Calculations on IrSbTe [P2<sub>1</sub>3] with r²SCAN yield a density of 10.94 g/cm³ and a cohesive energy of 4.46 eV/atom. When it is measured, the density is 11.2 g/cm³ (pyrite type, 298 K, ordered, X-ray density).

Calculations on Cu2SnS3 [Cc] with GGA-PBE yield a net magnetic moment of 0.00 μB per atom.